DFT results

Within r2SCAN+rVV10 with HSE06 band edges, cubic AlP(110)/cubic CuBr(110) (remark: not checked against measurements) is found to have a valence band offset ΔEv (positive if lower in CuBr) of -0.21 eV and a conduction band offset ΔEc (positive if lower in CuBr) of -0.13 eV.
Within r2SCAN+rVV10 with HSE06 band edges, tetragonal CaGeN2(110) with a tetragonal Pd4Se(001) overlayer (remark: this method failed a lab check: a barrier's change between two metals on one substrate) is found to have an electron injection barrier of 2.62 eV and a hole injection barrier of 1.39 eV.
Within r2SCAN+rVV10, a bilayer with WS2 on top of MgPSe3 is found to have an interfacial binding energy (Eb) of 14.57 meV/Å², a vdW gap width of 3.587 Å and an interfacial dipole step ΔV of 0.058 eV.
Within r2SCAN meta-GGA, the a-Al2O3/Sr interface (remark: a learned potential made the glass) is found to have a work function of the separated electrode of 2.545 eV.